According to HSE06, TiCo2Al5 [I4/mmm] has a DOS within ~0.4 eV of E_F of 0.260 states/eV per atom.
According to r²SCAN+rVV10, FrRb3Te2 [P-4m2] has a calculated widest gap in the density of states around E_F of 1.839 eV and a calculated electronic gap between occupied and empty levels of 1.839 eV.
At the PBEsol level, ordered NaIn0.5Ga0.5Se2 [I-4] (remark: without LO-TO splitting) shows a highest Γ-point phonon frequency of 248 cm⁻¹.
At the mBEEF level, the (0 1 0) face of Cd2HgS2Se [Imm2] (film thickness 8.4 Å) (remark: doubtful: it includes the strain energy of another functional's geometry) shows a surface energy γ of 0.27 J/m².